Simulation summary

## fluorine-passivated α-Al$_{2}$O$_{3}$(0001) with 10.2 fluorine atoms per nm², reaction Al(Me2amd)2* + F* → Al vacancy + AlF(Me2amd)2(g) (Me2amd = N,N'-dimethylacetamidinate) at a top Al atom (originally bonded to 3 F and 3 O), in a rebuilt form of the surface, 1.37 nm² cell
HSE06-D3(BJ)//r²SCAN+rVV10 results
remark: not checked against measurements; the starting site has a lower form; the surface has many rebuilt forms, and lower ones may exist
energy cost of releasing the etch product from the surface into the gas phase: 6.30 eV

## reaction MoO(PhEt)* → MoO* + PhEt* on Mo(321), PhEt: ethylbenzene
optB88-vdW//rev-vdW-DF2 results
remark: this method puts whole depositions too far uphill
Δ$_{r}$E for separately adsorbed species: 0.05 eV

## monoclinic HfO$_{2}$ (space group P2$_{1}$/c, #14), Ni substitutional on Hf (Ni$_\text{Hf}$), net spin 2 μB at charge 0 and 1 μB at charge -1
DD-r²SCAN results
remark: the spin is unsure
mass-weighted lattice relaxation ΔQ between the 0 and -1 charge states: 3.50 amu^½ Å
largest atom displacement on changing charge state, 0/-1: 0.18 Å

## reaction Rh(C2H4)2(Cp)* → Rh(cyclo[CCHCHCHCH])(C2H4)2* + H* on Si-terminated MnP-type RhSi(011) (axes b < a < c)
rev-vdW-DF2 results
stretched C-H bond length in the TS geometry (bond breaking): 1.51 Å
absolute value of the transition-state imaginary frequency, frozen slab: 678 cm^-1
net Bader charge on the adsorbate in the activated complex: -0.14 e
ZPE correction to the forward barrier: -0.20 eV

## an isolated pair of neutral Sn and Hf atoms, lowest electronic state found, spin-unrestricted
scalar-relativistic MP2 results
remark: unlike r2SCAN's
net unpaired electron count at an internuclear distance of 1.4 Å: 0.00
net unpaired electron count at an internuclear distance of 1.5 Å: 0.00

## bare Cu(111), reaction Hf(NMe2)4 → C8H23HfN4* + H* (by C-H scission; Hf(NMe2)4 = tetrakis(dimethylamido)hafnium) at a full inhibitor layer of pyridine (bound by pyridine → C5H4N* + ½ H2; 4.7 per nm²), less one molecule per cell,, 1.48 nm² cell, gas at 10 Pa
transition-state theory on r²SCAN+rVV10 results
remark: not checked against measurements; a product has no bond to the surface, and might desorb; from a constrained structure, not a true saddle; with estimated vibrations
log10 of the reverse rate constant in s⁻¹ at 250 °C: 11.0

## dissociation of adsorbed Ru(CH$_{2}$C(CH)CH$_{2}$)(CO)$_{3}$ into adsorbed Ru(CO)$_{3}$ and adsorbed CH$_{2}$C(CH)CH$_{2}$ on Ru(10-15)
rev-vdW-DF2 results
remark: the barrier may be too low, as DFT didn't follow the whole path
stretched Ru-C bond length in the TS geometry (bond breaking): 2.71 Å
absolute value of the transition-state imaginary frequency, frozen slab: 117 cm^-1
net Bader charge on the adsorbate in the activated complex: -1.38 e
ZPE correction to the forward barrier: -0.07 eV

## unsupported 8-cation-layer (101) slab cleaved from ferroelectric o-ZrO$_{2}$ (Pca21), polar axis c, at +1.5% biaxial strain, with 1 × (OH⁻ added on the positive face and H⁺ added on the negative face) per 38 Å² cell
PBEsol on r²SCAN+rVV10 geometries results
remark: not checked against measurements
surface energy γ (mean of both faces, relative to the equally strained crystal and free H2O at 0 K): 1.13 J/m2
energy relative to the bulk monoclinic (P21/c) phase without strain and free H2O at 0 K: 410.0 meV per cation
E$_{bulk}$(parent crystal, same strain) − E$_{bulk}$(monoclinic P21/c, unstrained): 73.5 meV per cation
E(products) − E(reactants) per pair of charges put on the faces when the bare slab takes up H$_{2}$O: -2.799 eV

## the gas-phase reaction Ga(NMe2)3 + HF → GaF(NMe2)2 + HNMe2
transition-state theory on CCSD(T)//PBE0-D3(BJ) results
remark: not checked against measurements; the reactants first form a complex; the barrier from the reactants' complex may be much higher
log10 of the pseudo-first-order rate constant in s⁻¹ at 100 Pa of co-reactant and 300 °C: 6.3
log10 of the pseudo-first-order rate constant in s⁻¹ at 100 Pa of co-reactant and 400 °C: 5.8

## CH3CH2OH adsorbed on Ir(111) precovered with 11.6 F per nm², 1.03 nm² cell
r²SCAN+rVV10//rev-vdW-DF2 results
remark: the same calculation in rev-vdW-DF2 missed its lab check on clean surfaces
E$_{ads}$ (negative if bound): -2.54 eV
adsorption energy relative to that on the clean surface (positive = destabilized): -1.54 eV

## fourth transition state in the aqueous cleavage of the Si-O bond of Si(OH)3-OAl(OH)2(H2O) (a cluster model of a silicate of Al) by water (helped by H3PO4), 3 further explicit waters, etchant at 1 mol/L, associative path; at this point: Si-O breaks
B3LYP-D4/C-PCM results
Si(central)–O(leaving) bond length: 2.268 Å
magnitude of the imaginary vibrational frequency: 164 cm^-1

## low-density a-InGaZnO$_{4}$ (ρ = 4.75 g/cm³), O atom (neighbours Zn at 1.91 Å (which has 4 O), In at 2.07 Å (4 O), In at 2.20 Å (5 O); 2.87 Å from the defect) at an O vacancy (charge 0; the missing O was bonded to 3 In; nearest metals In at 1.8 Å, In at 1.9 Å, In at 2.3 Å, Ga at 3.2 Å and Zn at 3.6 Å)
r2SCAN meta-GGA results
remark: such values missed their lab check; a learned potential made the glass
C_Q (e²qQ/h) of ¹⁷O: 4.74 MHz
quadrupole asymmetry parameter η: 0.63

## an isolated pair of neutral N and Cr atoms, lowest electronic state found, relative to the separate atoms
scalar-relativistic ωB97M-V results
remark: not checked against measurements
pair potential V(r) at r = 0.1 Å: 12038.2 eV
pair potential V(r) at r = 0.125 Å: 8407.1 eV
pair potential V(r) at r = 0.15 Å: 6144.4 eV
pair potential V(r) at r = 0.2 Å: 3541.6 eV
pair potential V(r) at r = 0.25 Å: 2192.1 eV
pair potential V(r) at r = 0.3 Å: 1442.6 eV

## gas-phase reaction CH2F2 → CHF + HF
transition-state theory on PBE0-D3(BJ) with Lindemann falloff results
remark: the same calculation in ωB97M-V missed its lab check on main-group rates; the saddle lies below the separated products
lg(k/s⁻¹) at 300 °C in 100 Pa of N$_{2}$: -18.1

## α-cristobalite SiO$_{2}$(101) with a surface fluorine density of 4.9 nm⁻², etch step (*O)2SiF2 + HF(g) → (*O)SiF3 + *OH (HF breaking the Si-O back bond; once the site has reacted with 1 HF), 1.63 nm² cell
r²SCAN+rVV10 results
Si-F distance at the transition state (a bond that the reaction forms): 1.86 Å
O-H distance at the transition state (a bond that the reaction forms): 1.21 Å
scissile F–H bond length in the transition structure: 1.15 Å
scissile Si–O bond length in the transition structure: 1.78 Å
lower bound on the imaginary frequency of the transition state: 652 cm^-1

## amorphous Ga-Zn oxide (Ga:Zn = 1:1), O vacancy (charge +1; the missing O was bonded to 1 Ga and 2 Zn; nearest metals Ga at 1.8 Å, Zn at 2.1 Å, Zn at 2.2 Å, Ga at 2.9 Å and Ga at 3.3 Å)
LAK on r²SCAN geometries results
remark: not checked against measurements; a learned potential made the glass; this form is never the stable one in HSE06
rms EPR linewidth ΔB$_{rms}$ (whole pattern, In, Ga and H hyperfine structure): 43.8 mT
rms EPR linewidth ΔB$_{rms}$ (whole pattern, In, Ga and H hyperfine structure, top-contributing nucleus left out): 4.1 mT
fractional spin participation ratio in a supercell of approximately 160 atoms: 0.051

## AlRu (space group Pm-3m, #221), 0.2 at.% excess Al
RPBE + transition-state theory with r²SCAN vibrations results
remark: the same calculation in r2SCAN missed its lab check on diffusion in compounds; uses lower magnetic states in which it wasn't relaxed; a lower path may exist
E$_{a}$ of the formula-unit net-transport diffusivity (not tracer) at 300 °C: 2.93 eV
base-10 logarithm of the diffusion coefficient for net transport of the compound as whole formula units, non-tracer, in cm²/s, at 100 °C: -44.4
base-10 logarithm of the diffusion coefficient for net transport of the compound as whole formula units, non-tracer, in cm²/s, at 300 °C: -30.6
base-10 logarithm of the diffusion coefficient for net transport of the compound as whole formula units, non-tracer, in cm²/s, at 400 °C: -26.8

## cation–anion codoped Pca2₁ ZrO$_{2}$ (V on 12.5% of cation sites, N on 6.25% of anion sites), stress-free, one quasi-random Zr28V4O60N4 cell, single domain, axis 1 the long one and 3 along the polarization as counted from fluorite
r²SCAN+rVV10 results
remark: not checked against measurements; the polar phase is strongly distorted; a more distorted form of the stress-free polar phase is lower
C$_{11}$: 276 GPa
C$_{22}$: 366 GPa
C$_{33}$: 361 GPa
C$_{23}$: 136 GPa
C$_{13}$: 90 GPa
C$_{12}$: 120 GPa

## amorphous Si$_{3}$N$_{4}$ film surface with NH$_{2}$ and NH site densities of 4.3 and 4.3 nm⁻², respectively, reaction [C2H3O2]* + Hf(NEtMe)4 → NEtMe* + [C2H3O2]Hf(NEtMe)3 (Hf(NEtMe)4 = tetrakis(ethylmethylamido)hafnium) at a full inhibitor layer of acetic acid (bound by AcOH + NH2* → C2H3O2* + NH3; 4.3 per nm²), 1.16 nm² cell, gas at 10 Pa
transition-state theory on optB88-vdW//r²SCAN+rVV10 results
remark: not checked against measurements; crowded by its periodic images; from a constrained structure, not a true saddle; its edge-sharing tetrahedra may be unusually reactive; one patch of a glass that a learned potential made; the slab has a lower form; with estimated vibrations
log k (base 10, k in s⁻¹) for the surface reaction from the adsorbed state at 250 °C: -17.0

## bare Rh(111), P atom (in HP; bonded to H, and to 3 Rh of the surface) of reacted PH3 (split into HP (on Rh) and 2 × H (on Rh)), coverage 1.01 per nm²
r²SCAN on r²SCAN+rVV10 geometries results
remark: other products may be lower
net Bader charge of the phosphorus atom in the ground state: 0.66 e
final-state Bader charge of P, including the core-hole charge: -0.15 e
extra electrons in the adsorbate's Bader volumes with the core hole relative to the ground state (overestimate of charge transfer): 1.35

## C$_{6}$H$_{6}$ on CsCl-type RuSi(110) with mixed Ru/Si termination, 0.97 nm² cell
rev-vdW-DF2 results
work function at a coverage of 1.0 per nm²: 4.31 eV
average Bader charge per adsorbate at a coverage of 1.0 nm⁻²: -0.16 e
work function at a coverage of 2.1 per nm²: 3.91 eV
average Bader charge per adsorbate at a coverage of 2.1 nm⁻²: -0.21 e

## aqueous [VF$_{3}$(H$_{2}$O)$_{3}$]⁻ ion, octahedral, quartet
ωB97M-V/SMD//B3LYP-D4 with 12 explicit outer waters results
sum of IAO charges on the outer-shell water molecules: -0.27 e

## non-crystalline In–Ga–Zn oxide with [In]:[Ga]:[Zn] = 4:2:3, O atom (neighbours Ga at 1.84 Å (which has 4 O), In at 2.10 Å (5 O), In at 2.13 Å (5 O)), defect-free, quenched sample 2, 1 eV broadening, energy scale calibrated to ZnO's measured peak
LAK with a full core hole on r²SCAN geometries results
remark: not checked against measurements; a learned potential made the glass
O K-edge XAS peak cross-section (1st of 3 peaks): 0.72 Mb
σ$_{peak}$ (O K-edge, 2nd of 3 peaks): 0.60 Mb
σ$_{abs}$ at the 3rd of 3 O K-edge peaks: 0.87 Mb

## amorphous indium gallium oxide (In:Ga = 3:1 in atomic ratio) with interstitial oxygen, at a site where it rests at charge 0 as a peroxide ion, with O bonded to Ga at 1.90 Å, In at 2.24 Å, In at 2.45 Å, and O bonded to In at 2.18 Å, In at 2.28 Å
HSE06 hybrid DFT results
remark: a learned potential made the glass; not checked against measurements, and a related check on crystals missed; a single hole may be bound too weakly; one site in one model
(0/−1) CTL below the CBM: -0.07 eV
(−1/−2) CTL below the CBM: 1.16 eV
(0/−1) CTL above the VBM: 2.33 eV
(−1/−2) CTL above the VBM: 1.10 eV

## the gas-phase dissociative electron attachment e⁻ + ZnCl(NEt2) → Zn(NEt2)⁻ + Cl
PBE0-D3(BJ)//ωB97X-D3(BJ) results
remark: not checked against measurements
thermodynamic energy threshold E$_{thr}$ at 0 K: 3.35 eV

## a single Cu adatom on two layers of pseudomorphic Pd on W(110)
transition-state theory on RPBE with r²SCAN+rVV10's prefactor results
remark: not checked against measurements; the added element's arrangement is assumed
hopping rate per path in the easiest direction at 25 °C: 470000 s⁻¹
hopping rate per path in the easiest direction at 100 °C: 1.1e+07 s⁻¹
hopping rate per path in the easiest direction at 250 °C: 4.3e+08 s⁻¹
hopping rate per path in the easiest direction at 400 °C: 3.2e+09 s⁻¹

## Zn-Hf co-doped wurtzite AlN with 16.7% Zn and 16.7% Hf on the cation sites, (0001) film at -3% biaxial strain, one quasi-random Al32Zn8Hf8N48 cell, single domain
r2SCAN meta-GGA results
remark: the same calculation in r2SCAN+rVV10 missed its lab check
out-of-plane d$_{33}$,f of a substrate-clamped film: 3.85 pm/V

## Al(C2H5)2(dmap) adsorbed on Al-terminated θ-CuAl2(001), dmap: 1-dimethylamino-2-propoxide
rev-vdW-DF2 results
remark: this method missed its lab check on binding energies
harmonic free energy of adsorption at 10 Pa and 200 °C: -0.32 eV
harmonic free energy of adsorption at 10 Pa and 300 °C: -0.02 eV
harmonic free energy of adsorption at 10 Pa and 400 °C: 0.28 eV

## gaseous RuMeF2, name: difluoro(methyl)ruthenium
ωB97X-D3(BJ) results
Ru–C distance: 2.022 Å
distance from central Ru to ligand F: 1.863 Å
narrowest C–Ru–F angle: 95 deg
∠(C–Ru–F)_max: 97 deg
angle subtended at Ru by two F atoms: 168 deg

## isolated neutral N–Na atom pair, lowest electronic state found, spin-unrestricted
scalar-relativistic r²SCAN results
mean-square total spin ⟨S²⟩ at a distance of 0.07 Å: 0.00
mean-square total spin ⟨S²⟩ at a distance of 0.1 Å: 0.00
mean-square total spin ⟨S²⟩ at a distance of 0.125 Å: 0.00
mean-square total spin ⟨S²⟩ at a distance of 0.15 Å: 0.00
mean-square total spin ⟨S²⟩ at a distance of 0.2 Å: 0.00
mean-square total spin ⟨S²⟩ at a distance of 0.25 Å: 2.02

## anatase TiO$_{2}$ co-doped with 1 Nd on Ti and 1 F on O sites per 8 formula units, lowest arrangement found, stress-free, space group Cm, the ideal anatase cell's axes a ≤ b, single domain at 0 K and fixed strain
r²SCAN+rVV10 with PBEsol's Born charges and ε∞ results
remark: this method missed its lab check; a very soft mode makes the permittivity uncertain along one axis; functionals disagree over twofold along one direction; the cell is polar, so this may be a frozen ferroelectric's response; its symmetry isn't settled
lowest principal static dielectric constant: 24.7
intermediate principal value of the static permittivity tensor: 35.5
max. principal static k-value: 193

## reaction Ni(iPr-amd)2* → Ni(CH3CH(CH2)NC(CH3)NCH(CH3)CH3)(iPr-amd)* + H* on Al/Ni-terminated NiAl(110) precovered with 2.4 CH3 per nm², 1.64 nm² cell, iPr-amd: N,N'-diisopropylacetamidinate
rev-vdW-DF2 results
stretched C-H bond length in the TS geometry (bond breaking): 1.53 Å
absolute value of the transition-state imaginary frequency, frozen slab: 964 cm^-1
net Bader charge on the adsorbate in the activated complex: -0.70 e
ZPE correction to the forward barrier: -0.19 eV